Q: What does rVV10 give for Sb4S5 (space group P21)?
A: The K0 is 15 GPa.

Q: What does SevenNet-0 (machine-learned potential) give for HfTi3Ga2N2 (space group P3m1)?
A: The K0 is 153 GPa.

Q: What does PET-OMAD-S (machine-learned potential) give for CsNaS (space group P63/mmc)?
A: The K0 is 21 GPa.

Task: estimate the PET-OMAD-S (machine-learned potential) result for RuAl2 (space group I4/mmm).
Answer: K0 166 GPa

Q: What does DFT (PBEsol) give for Hf3ZrO8 (space group I-42m)?
A: The K0 is 202 GPa.

Q: What does DFT (PBEsol) give for Cs2Na2SeIBr (space group I4mm)?
A: The K0 is 8 GPa.

Q: What does SevenNet-l3i5 (machine-learned potential) give for Rb2ZnI3Cl (space group Immm)?
A: The K0 is 12 GPa.

Q: What does DFT (PBEsol) give for Sc2In3GaN6 (space group C2/m)?
A: The K0 is 194 GPa.